DFT results

a-InGaZnO4 obtained at a quenching rate of 270 K ps⁻¹, In atom (neighbours O at 2.04, 2.09, 2.12 and 2.20 Å; nearest metal Ga at 3.26 Å; 2.16 Å from the defect) with the most spin in its sphere at an O vacancy (charge +1; the missing O was bonded to 2 In and 2 Zn; nearest metals Zn at 1.9 Å, In at 2.2 Å, In at 2.3 Å, Zn at 2.5 Å and Zn at 3.2 Å) by HSE06 on r2SCAN geometries (remark: a learned potential made the glass; this form is never the stable one in HSE06) → net s spin on the atom (in its PAW sphere) 0.059 electrons, net p spin on the atom (in its PAW sphere) 0.030 electrons, net d spin on the atom (in its PAW sphere) 0.008 electrons
HCOOH/(2×2)-O/Ir(111) with a quarter monolayer of fcc-site O, coverage 0.98 per nm², intact by r2SCAN+rVV10 (remark: not checked against measurements) → adsorption energy (negative if bound) -1.13 eV